We ran PBE on trigonal scandium indium aluminum nitride Sc3In2AlN6 [P3m1] ((0001)-plane biaxial strain: +1.5%) and found that its calculated minimum direct energy gap is 1.368 eV.